At the DFT-HSE06 level, LuCu4In (F-43m) (+2.4% biaxial strain in the (001) plane) (remark: without LO-TO splitting) shows a highest Γ-point phonon frequency of 251 1/cm. According to MACE-MPA-0 (machine-learned potential), the niobium silicide NbSi<sub>2</sub> (Cmcm, No. 63) (remark: without LO-TO splitting) has a highest Γ-point phonon frequency of 359 1/cm. At the M08-SO level, the scandium bismuth oxide ScBiO<sub>4</sub> (C2/c, No. 15) shows a computed lowest direct bandgap of 5.226 eV. According to DFT-HSE06, ZnAg<sub>2</sub>GeTe<sub>4</sub> (I-4, No. 82) (sheared by +3.6% between the [100] and [001] axes) has a computed lowest direct bandgap of 0.824 eV. According to r²SCAN+D3(BJ), ZrTeHBr (R3m) has an E<sub>form</sub> of -1.21 eV atom⁻¹. At the BEEF-vdW level, Hf4AsPTe4 (C2/m) shows a DOS near E<sub>F</sub> (about ±0.4 eV) of 0.341 states/eV per atom and an excess enthalpy over a mechanical mixture of R-3m Hf<sub>2</sub>PTe<sub>2</sub> and R-3m Hf<sub>2</sub>AsTe<sub>2</sub> of 0.849 meV/atom. At the DFT-HSE06 level, Pb<sub>2</sub>SnCGe<sub>2</sub> (I-4m2, No. 119) shows a softest optical mode frequency at q = 0 (negative if unstable) of 41.41 1/cm. According to HISS, HfTi<sub>2</sub>V<sub>6</sub>Mn<sub>3</sub> intermetallic (Immm, No. 71) ((001) biaxial strain, ε = -1.2%) has an average volume per atom of 13.2 Å³/atom. At the DFT-r2SCAN level, the scandium indium nitride ScInN<sub>2</sub> (P4/nmm, No. 129) ((001) biaxial strain, ε = +1.5%) shows a strain perpendicular to the (001) plane of -1.204 %. At the RPA@r²SCAN level, NiAs-type BeTe (P63/mmc) shows an E − E<sub>ZB</sub> of 576.2 meV/atom. At the optB88-vdW level, ZrHf<sub>4</sub>S<sub>9</sub>Te (P3m1, No. 156) shows a DOS near E<sub>F</sub> (about ±0.4 eV) of 0.180 states/eV per atom. At the HISS level, Ga<sub>2</sub>ZnSiAs<sub>4</sub> (I-42m, No. 121) shows a softest optical mode frequency at q = 0 (negative if unstable) of 88.66 1/cm. At the DFT-r2SCAN level, Mg2Au4Se3S5 (P1) shows an E<sub>form</sub> of -0.49 eV atom⁻¹. At the PET-MAD-S 1.6 (machine-learned potential) level, the barium copper germanide BaCuGe (P6<sub>3</sub>/mmc, No. 194) shows an E<sub>form</sub> of -0.43 eV atom⁻¹. According to DFT-PBEsol, AgLi<sub>3</sub>SrBa<sub>3</sub>As<sub>4</sub> (Cm, No. 8) has an average volume per atom of 25.6 Å³/atom. According to DFT-HSE06, Zn2IBr3 (P-4m2) (remark: doubtful: it includes the strain energy of another functional's geometry) has an E<sub>form</sub> of -0.37 eV atom⁻¹. According to DFT-HSE06, Al<sub>2</sub>InP<sub>2</sub>As (Imm2, No. 44) has a computed lowest direct bandgap of 1.888 eV. According to DFT (LDA), TaFeIr<sub>2</sub> intermetallic (I-4m2, No. 119) (remark: not the ground state) has a DOS near E<sub>F</sub> (about ±0.2 eV) of 0.882 states/eV per atom, a mean Fermi velocity ⟨v<sub>F</sub>⟩ of 3.379 10⁵ m/s and a largest atomic spin magnetic moment of 0.000 μ_B. According to DFT-PBEsol, MgRh<sub>3</sub>In<sub>2</sub> intermetallic (P-3m1, No. 164) (remark: without LO-TO splitting) has a highest Γ-point phonon frequency of 281 1/cm. According to DFT (LDA), NiPt<sub>3</sub>Al<sub>8</sub> intermetallic (Pm-3m, No. 221) has an E<sub>form</sub> of -0.80 eV atom⁻¹. As measured, SnSe (phase not stated) at ambient pressure has a band gap of 0.9 eV (indirect, bulk). At the TM level, the tin selenide SnSe (I4/mmm, No. 139) (P = 2 GPa) shows a computed band gap E<sub>g</sub> of 0.00 eV. According to PET-MAD-S 1.6 (machine-learned potential), CaZnAl (F-43m) (remark: without LO-TO splitting) has a highest Γ-point phonon frequency of 207 1/cm. According to DFT-r2SCAN, Cs<sub>2</sub>P<sub>2</sub>SO<sub>5</sub> (Imm2, No. 44) ((001) biaxial strain, ε = -1%) has a length of lattice vector a of 6.729 Å, a unit-cell parameter b of 8.460 Å, a unit cell dimension c of 8.243 Å, a density of 3.113 g/cm³, a ⟨d<sub>NN</sub>⟩ of 1.938 Å and a shortest bond length from S to its first coordination sphere of 2.137 Å. At the LAK level, Pd<sub>2</sub>Mg<sub>3</sub> intermetallic (P-3m1, No. 164) shows an E<sub>form</sub> of -0.46 eV atom⁻¹. At the PET-MAD-S 1.6 (machine-learned potential) level, the zirconium molybdenum nitride ZrMo<sub>2</sub>N (P4/nmm, No. 129) (remark: without LO-TO splitting) shows a highest Γ-point phonon frequency of 562 1/cm. According to WC, TaScN<sub>2</sub>O (Ima2, No. 46) (remark: doubtful: it includes the strain energy of another functional's geometry) has an E<sub>form</sub> of -2.17 eV atom⁻¹. At the DFT-r2SCAN level, Nb<sub>4</sub>TaMo intermetallic (P-3m1, No. 164) shows a phonon-limited basal-plane resistivity at room temperature of 20.72 μΩ-cm, a 300 K lattice-scattering resistivity along c of 20.71 μΩ-cm, a λ<sub>ep</sub> of 1.030 and an electron MFP at room temperature of 3.240 nm. At the DFT-HSE06 level, the silver arsenide AgAs<sub>3</sub> (R-3m, No. 166) shows an average volume per atom of 19.6 Å³/atom. According to SCAN+rVV10, GeSi5C2 (Pmm2) has a DOS near E<sub>F</sub> (about ±0.2 eV) of 0.051 states/eV per atom. According to PET-MAD-S 1.6 (machine-learned potential), Zn<sub>3</sub>Hg<sub>2</sub>S<sub>2</sub>Te<sub>3</sub> (Imm2, No. 44) has an E<sub>form</sub> of -0.50 eV atom⁻¹. According to DFT-r2SCAN, Be<sub>4</sub>Te<sub>3</sub>O (Amm2, No. 38) has an E<sub>form</sub> of -0.62 eV atom⁻¹. According to DFT-r2SCAN, Mg<sub>3</sub>TeS<sub>2</sub> (Cmc2<sub>1</sub>, No. 36) has a density of 2.843 g/cm³, a ⟨d<sub>NN</sub>⟩ of 2.511 Å, a length of lattice vector a of 12.65 Å, a unit-cell parameter b of 7.246 Å, a unit cell dimension c of 6.743 Å and an average distance from Te to its 4 nearest neighbors of 2.786 Å.